Computed values

formula; space group; system; method; remark; result
baddeleyite-type hafnium oxide; -; La_Hf–H_i, total magnetic moment 1 μB for q = -1 and 0 μB for q = -2, metastable configuration at q = -1; DD-r2SCAN; "one charge is never the lowest (negative U); the host also self-traps holes; from an extrapolated curve; such barriers missed their lab check, and real ones can be far lower"; classical thermal barrier for hole capture from the 1D configuration-coordinate model, starting charge state -2 0.66 eV
aqueous cleavage of the Si-N bond of Si(OH)3-NHSiH3 (a cluster model of silicon nitride) by water (helped by NH4⁺); -; 3 added explicit waters, c(etchant) = 1 mol/L, along the associative path; ωB97M-V/SMD//B3LYP-D4; this method missed its lab check; Gibbs free energy of the product complex relative to the separated reactants at 25 °C -7.0 kJ mol⁻¹
Hf-substituted perovskite SrTiO3 (1 Hf on Ti sites per 4 formula units); -; biaxially strained (110) film, ε = +2%, space group P1, pseudo-cubic frame with a ≤ b; r2SCAN+rVV10; "not checked against measurements; for one orientation of the dopants; omits the quantum motion that keeps real SrTiO3 non-polar; includes local shifts around the defects"; "site-averaged Ti polar displacement δa 0.063 angstrom; mean polar off-centring of titanium along the b axis 0.059 angstrom; mean Ti polar displacement along the c axis 0.100 angstrom"
fluorinated monoclinic ZrO2(-111) surface at a F coverage of 18.0 nm⁻²; -; top Zr atom (originally bonded to already come out onto the surface, 6.4 Å from its site, and has 6 F) carrying 2 acac (the surface has 2 F fewer), 1.33 nm² supercell with the surface rebuilt; r2SCAN+rVV10; "crowded by its periodic images; includes a rearrangement of the surface; the surface has many rebuilt forms, and lower ones may exist; the surface is metastable, as it has a lower form"; "Bader charge of the Zr atom 2.77 e; total Bader charge of the ligands -1.08 e; outward displacement of the Zr atom 0.06 angstrom; minimum bond length of the Zr atom to the surface 2.12 angstrom; number of bonds still linking the Zr atom to the surface 3"
CuAu-ordered GaAlAs2; P-4m2; Mg on Al's site, an ordered alloy; r2SCAN with HSE06 band edges + a hydrogenic model with r2SCAN's band mass; this method missed its lab check; "transition level ε(0/-) measured from the VBM 0.04 eV; transition level ε(0/-) measured down from the CBM 1.81 eV"
chlorine-modified amorphous InGaZnO4 (bare starting surface, 6.0 substitutions/nm², each replacing one O with 2 Cl); -; A = 1.16 nm² per surface cell; r2SCAN+rVV10; "a rebuilt layer, which a real surface needn't reach; from a provisional projection; one patch of a glass that a learned potential made"; "average Ga-O back-bond ICOHP before surface modification (bonds that stay intact, surface Ga that receives 1 added Cl) -5.61 eV; avg. ICOHP (Ga–O back bonds, intact), after modification, surface Ga bound to 1 added Cl -5.84 eV"
hydroxylated ZrO2(-111) in the monoclinic phase, with 4.5 bridging OH/nm²; -; "reaction Ru(tmm)(CO)3 → Ru(tmm)(CO)2* + CO (Ru(tmm)(CO)3 = tricarbonyl(trimethylenemethane)ruthenium) at a full inhibitor layer of butylphosphonic acid (bound by BuPO3H2 + OH* → PC4H10O3* + H2O; 4.5 per nm²), less one molecule per cell,, in-plane cell area 1.33 nm², pressure of the gas 10 Pa"; transition-state theory on ωB97M-V//r2SCAN+rVV10; "not checked against measurements; a surface atom is drawn up, over an unknown barrier; from a constrained structure, not a true saddle; the final products' energy is unknown; the reference layer relaxed to a lower form; with estimated vibrations"; "base-10 logarithm of the per-site net rate in s⁻¹ at 150 °C, assuming no competing reactions -67.4; base-10 logarithm of the per-site net rate in s⁻¹ at 250 °C, assuming no competing reactions -54.7; base-10 logarithm of the per-site net rate in s⁻¹ at 350 °C, assuming no competing reactions -46.0"
dissociation of adsorbed C2H5 into C2H4* and H* on Al-terminated RuAl(100); -; -; optB88-vdW//rev-vdW-DF2; not checked against measurements; reaction energy with each species adsorbed separately 0.39 eV
an O vacancy near the interface of amorphous HfO2 on amorphous InGaZn4O7; -; 6.7 Å into the amorphous InGaZn4O7 from interface 1; TASK; "one site in one model; the glass itself may hold the carrier; a lower structure may be missing; the same calculation in HSE06 missed its lab check"; E(+2/0) − EV, with EV of amorphous InGaZn4O7 2.24 eV
H atom transfer from adsorbed NH3 to the Si-terminated (112) surface of tetragonal MoSi2, leaving NH2*; -; -; harmonic transition-state theory on optB88-vdW//rev-vdW-DF2; the same calculation in rev-vdW-DF2 missed its lab check on barriers; "log10 of the rate constant of the forward reaction in s⁻¹ at 200 °C 5.0; log10 of the rate constant of the forward reaction in s⁻¹ at 300 °C 6.3; log10 of the rate constant of the forward reaction in s⁻¹ at 400 °C 7.2; log10 of the reverse reaction rate per site in s⁻¹ at unit coverages and 300 °C -0.9; base-10 logarithm of the reactive sticking coefficient at 300 °C -2.0"
[CrF3(H2O)]− in water; -; square planar, quintet; ωB97M-V/SMD//B3LYP-D4 with no outer waters; -; "ε_HOMO -8.141 eV; lowest virtual orbital energy εL (possibly a diffuse state) 0.481 eV; solvation free energy (continuum model) -333.6 kJ mol⁻¹; dipole moment relative to the centre of mass 9.99 D"
dissociation of adsorbed CoH(PF3)4 into Co(PF3)4* and H* on Si-terminated CoSi2(111); -; -; optB88-vdW//rev-vdW-DF2; the same calculation in rev-vdW-DF2 missed its lab check; "reaction barrier measured from the adsorbed reactant 0.88 eV; apparent activation energy relative to the gas-phase reactant 0.13 eV"
fcc Ag symmetric tilt Σ5 (310)/[001] GB with Te solute; -; Γ = 1/1.07 atoms/nm²; r²SCAN; this method missed its lab check; E_seg at the most favorable segregation site, relative to a substitutional site in bulk Ag (negative if bound) -0.65 eV
sphalerite-type GaN with Gd occupying 33.3% of the cation sublattice; -; 0 GPa, Ga32Gd16N48 quasirandom supercell, single configuration; r2SCAN+rVV10; -; cell volume normalised by the number of cation sites 26.89 Å3
rearranged clean β-Ga2O3(010) + 10.2 adsorbed HCl per nm²; -; A = 1.37 nm² per surface cell; r2SCAN+rVV10; a rebuilt layer, which a real surface needn't reach; "q_Cl from Bader charge analysis, averaged over added Cl with 1 Ga in the first coordination shell -0.60 e; average Cl–Ga distance for added Cl with 1 bonded Ga neighbours 2.191 angstrom"
tetragonal (P42/nmc) Hf0.5Zr0.5O2 with Y on 12.5% of the cation sites and W on 6.25% of the cation sites; -; stress-free, one quasi-random Hf13Zr13Y4W2O64 cell; r2SCAN+rVV10; "not checked against measurements; the tetragonal cell is distorted, and is tetragonal only on average"; mean electronic dielectric constant 4.87